- Ta4Rh5 (I4/mmm), (100) surface, 4.2 Å film: r²SCAN specific surface energy 2.9 J/m^2
- Sr2SiO4 (Fddd, No. 70), (001) surface, t_film = 6.4 Å: r²SCAN+D4 (remark: doubtful: it includes the strain energy of another functional's geometry) specific surface energy 0.9 J/m^2
- Nb3AsP2 (Fdd2, No. 43), (010) surface, t_film = 3.6 Å: MACE-MPA-0 (machine-learned potential) specific surface energy 1.7 J/m^2
- BaCa2Sn (Cmcm, No. 63), (001) surface, t_film = 18.0 Å: PET-OMAD-S (machine-learned potential) specific surface energy 0.5 J/m^2
- LaRhIn2 (Cmcm, No. 63), (001) surface, t_film = 4.0 Å: GGA-PBEsol specific surface energy 1.3 J/m^2
- Y3GeC (Cmcm), (100) surface, 7.4 Å film: DFT-LDA (remark: doubtful: it includes the strain energy of another functional's geometry) specific surface energy 1.3 J/m^2
- SrPdSb (I41md, No. 109), (100) surface, t_film = 6.7 Å: HSE (remark: doubtful: it includes the strain energy of another functional's geometry) specific surface energy 0.9 J/m^2
- beta-Co2P2O7, (110) surface, t_film = 5.0 Å: GGA-PBEsol (remark: doubtful: the cell's symmetry or starting geometry may have kept it from a lower structure) specific surface energy 0.5 J/m^2